## RhIr2W (Amm2), Rh_W^0 defect (site 2 of 2), 32-atom cell, chemical potentials of the pure elements
rMS-RPBEl results
remark: doubtful: it includes the strain energy of another functional's geometry
E_form: 1.82 eV

## AgPd2Sr5 (Fmmm), V_Sr^0 defect (3-fold site), 32-atom cell, chemical potentials of the pure elements
r2SCAN results
E_form: 1.27 eV

## Sr6RhGa2 (P31m), neutral Ga vacancy, 27-atom cell
r2SCAN results
mean radial shift ⟨Δr⟩ of the defect's first neighbours (negative if inward): 0.102 angstrom
largest host-atom relaxation distance: 0.210 angstrom

## AlAgMg2S4 (I-42m), (100) face, 8.5 Å thick film
HSE12s results
calculated E_gap: 2.50 eV